DFT (r2SCAN) gives Ti2W2Co2CuPt (Fmmm) an E_f of -0.06 eV atom⁻¹.